Calculated properties

Q: What does Boltzmann equation in r²SCAN, with Cd's mass set to 200.6 give for Hg2CdS3 (Cc) (temperature: 300, mass of: Cd, mass: 200.6)?
A: The average lattice thermal conductivity at 300 K (BTE, r2SCAN) with the atomic mass of one element changed is 0.70 W/mK, the largest eigenvalue of κ_lat (r2SCAN, phonon BTE, T = 300 K, one element's mass altered) is 0.78 W/mK, the κ_lat along the lowest-conductivity axis (T = 300 K, BTE, r²SCAN, mass of one atomic species changed) is 0.64 W/mK, the ratio of maximum to minimum directional lattice thermal conductivity at 300 K from the Boltzmann transport equation with r2SCAN and an altered atomic mass for one element is 1.23, the isotopically pure average lattice thermal conductivity at 300 K (r2SCAN, BTE, one element's mass changed) is 0.70 W/mK and the mean relative phonon linewidth at 300 K (BTE, r2SCAN, one element's mass changed) is 7.11 %.